First-principles data

Crystal & Space group & Functional & Result & observed \\
\hline
orthorhombic CrO₂ & Pnma, #62 & HSE06 hybrid DFT & calculated E_g (direct) 1.56 eV; ρ 4.47 g/cm³; decomposition energy ΔE_d (compound minus competing phases) 117 meV per atom & CrO2 (P42/mnm): density 4.8 g/cm³ (powder) \\
orthorhombic Zn₂InPN₄ & Pmn2₁, #31 & HSE06 hybrid DFT & calculated E_g (direct) 2.88 eV & - \\
orthorhombic Na₂BO₂(OH) & Pnma, #62 & HSE06 hybrid DFT & calculated E_g (direct) 5.73 eV & - \\
double perovskite La₂MgTiO₆ & - & HSE06 hybrid DFT & calculated E_g (direct) 4.94 eV; calculated electronic band gap E_g with SOC included 4.92 eV & - \\
trigonal Sr₅Ta₄O₁₅ & P3̄m1, #164 & HSE06 hybrid DFT & calculated E_g (direct) 4.61 eV; ρ 7.27 g/cm³; decomposition energy ΔE_d (compound minus competing phases) 15 meV per atom & band gap 4.75 eV (hexagonal, powder) \\
MgZn3Se4 & I-42m & HSEsol & calculated E_g (direct) 2.62 eV; calculated electronic band gap E_g with SOC included 2.48 eV; ρ 4.80 g/cm³; decomposition energy ΔE_d (compound minus competing phases) 17 meV per atom & - \\
monoclinic BaW₂O₆ & C2/m, #12 & HSE06 hybrid DFT & calculated E_g (direct) 2.60 eV; ρ 7.35 g/cm³; decomposition energy ΔE_d (compound minus competing phases) 56 meV per atom & - \\
beta-NaMnO₂ & - & r2SCAN+U & calculated E_g (direct) 2.09 eV & - \\